DFT results

Compound  Symmetry  Case  Theory  Remark  Result
omega-titanium  -  substitutional bismuth (Bi_Ti) (11-fold site), 1/36 substitution  GGA-PBEsol  -  density of states within about 0.4 eV of the Fermi level 1.197 states/eV per atom
Au2Pt3Cr3  Cmmm, no. 65  -  GGA-PBEsol  not the ground state  density of states within about 0.4 eV of the Fermi level 1.065 states/eV per atom; spin polarisation near the Fermi level 43.17 %; shear modulus (Hill average) 70.44 GPa; Young's modulus (Hill average) 185.8 GPa; highest zone-centre vibration of the computed cell 240.6 cm⁻¹; largest spin moment on one atom 3.131 μB
Al3PdCa2  R-3m, no. 166  -  r²SCAN  -  density of states within about 0.4 eV of the Fermi level 0.443 states/eV per atom
Cr  Im-3m  Mn substituting for Cr, 1 in 32  r²SCAN  doubtful: the cells may be in different spin or electronic states, so their differences needn't come from the stated change  density of states within about 0.4 eV of the Fermi level 0.280 states/eV per atom
In2Ru  P4/mmm, no. 123  silver-on-indium substitution (Ag_In), 1/16 substitution  r2SCAN+SOC  -  density of states within about 0.4 eV of the Fermi level 0.464 states/eV per atom
Al2Cu2Pt  P3m1, no. 156  neutral platinum-site vacancy (V_Pt), 30-atom supercell  r²SCAN  -  density of states within about 0.4 eV of the Fermi level 0.343 states/eV per atom
RhCuGe  P-62m, no. 189  tin-on-germanium substitution (Sn_Ge) (next to 6 Cu and 3 Rh), 1/9 substitution  r²SCAN  -  density of states within about 0.4 eV of the Fermi level 0.255 states/eV per atom
AlNiCoNb  F-43m, no. 216  -  WC  -  density of states within about 0.4 eV of the Fermi level 0.912 states/eV per atom; spin polarisation near the Fermi level -18.00 %; largest spin moment on one atom 0.500 μB
AuBa8N2  C2/m, no. 12  strontium-on-barium substitution (Sr_Ba) (6-fold site), 12.5% Sr substitution  r2SCAN+SOC  -  density of states within about 0.4 eV of the Fermi level 0.811 states/eV per atom
AuCu3-type YTl3  Pm-3m  neutral Y-on-Tl antisite, 32-atom cell  r²SCAN  -  density of states within about 0.4 eV of the Fermi level 0.489 states/eV per atom
W2Nb  P-3m1, no. 164  neutral tungsten-on-niobium antisite (W_Nb), 36-atom supercell  r2SCAN+SOC  -  density of states within about 0.4 eV of the Fermi level 0.445 states/eV per atom
CuRhIrSi  F-43m, no. 216  -  GGA-PBEsol  -  density of states within about 0.4 eV of the Fermi level 0.434 states/eV per atom
MoTaS4  R3m, no. 160  bismuth-on-tantalum substitution (Bi_Ta), 1/4 substitution  r2SCAN+D3(BJ)  -  density of states within about 0.4 eV of the Fermi level 0.187 states/eV per atom
ordered ZrIn0.5Al0.5  I-4m2, no. 119  cadmium-on-indium substitution (Cd_In), 20% Cd substitution  r2SCAN+D3(BJ)  -  density of states within about 0.4 eV of the Fermi level 0.631 states/eV per atom
Au3SrGe  C2/m, no. 12  -  GGA-PBEsol  -  density of states within about 0.4 eV of the Fermi level 0.381 states/eV per atom
NiPd9V2  P4/mmm, no. 123  platinum-on-palladium substitution (Pt_Pd) (site 2 of 4), 1/36 substitution  r²SCAN  -  density of states within about 0.4 eV of the Fermi level 0.983 states/eV per atom; spin polarisation near the Fermi level 21.00 %; net spin moment of the cell 16.67 μB; largest spin moment on one atom 1.549 μB